DFT results

We ran the study of a defect (r2SCAN, against HSE06's band edges) on a Na interstitial in SnWO₄ (space group Pnna, No. 52) and found that its defect formation energy at mid-gap under the most favorable growth conditions is 1.34 eV and its midgap interstitial formation energy E_form relative to the elemental phase is -1.02 eV. When a native S interstitial in Cu₂HgSnSe₂S₂ (space group C2, No. 5) is calculated with the study of a defect (r2SCAN, against HSE06's band edges), the defect formation energy at mid-gap under the most favorable growth conditions is 1.98 eV and the midgap interstitial formation energy E_form relative to the elemental phase is 1.43 eV. We ran the study of a defect (r2SCAN, against HSE06's band edges) on a Ni interstitial in ferroelectric orthorhombic ZrO₂ and found that its defect formation energy at mid-gap under the most favorable growth conditions is 2.63 eV and its midgap interstitial formation energy E_form relative to the elemental phase is 2.63 eV. When a Li interstitial in zircon (ZrSiO₄) is calculated with the study of a defect (r2SCAN, against HSE06's band edges, with one trapped carrier's self-interaction removed), the defect formation energy at mid-gap under the most favorable growth conditions is -0.08 eV and the midgap interstitial formation energy E_form relative to the elemental phase is -1.31 eV. We ran the study of a defect (r2SCAN+rVV10, against HSE06's band edges) on Mg on the Lu site in TlLuTe₂ (space group R-3m, No. 166) and found that its defect formation energy at mid-gap under the most favorable growth conditions is -0.72 eV. We ran the study of a defect (r2SCAN, against HSE06's band edges) on Rh on the Sn site in Ca₂SnO₄ (space group Pbam, No. 55) and found that its defect formation energy at mid-gap under the most favorable growth conditions is 0.20 eV. When a H interstitial in Sr₆Si₂O (space group P2₁/c, No. 14) is calculated with the study of a defect (r2SCAN, against HSE06's band edges), the defect formation energy at mid-gap under the most favorable growth conditions is -0.08 eV. We ran the study of a defect (r2SCAN+rVV10, against HSE06's band edges) on Ag on the Hg site in Hg₂BeTe₃ (space group Cmc2₁, No. 36) and found that its defect formation energy at mid-gap under the most favorable growth conditions is -0.05 eV and its defect formation energy E_f (most stable site, EF at mid-gap, growth conditions favoring the defect) is -0.05 eV. We ran the study of a defect (r2SCAN+rVV10, against HSE06's band edges) on Cu on the Hg site in Ag₂HgGeTe₂S₂ (space group C2, No. 5) and found that its defect formation energy at mid-gap under the most favorable growth conditions is 0.47 eV. We ran the study of a defect (r2SCAN, against HSE06's band edges) on La on the Ti site in Y₂Ti₃O₉ (space group Pnma, No. 62) and found that its defect formation energy at mid-gap under the most favorable growth conditions is 3.79 eV. We ran the study of a defect (r2SCAN, against HSE06's band edges) on interstitial Ag in bixbyite In2O3 (space group Ia-3) and found that its defect formation energy at mid-gap under the most favorable growth conditions is 2.31 eV and its midgap interstitial formation energy E_form relative to the elemental phase is 2.31 eV. When Mg on In's site in β-InSe (space group P63/mmc) is calculated with the study of a defect (r2SCAN+rVV10, against HSE06's band edges), the defect formation energy at mid-gap under the most favorable growth conditions is 1.15 eV.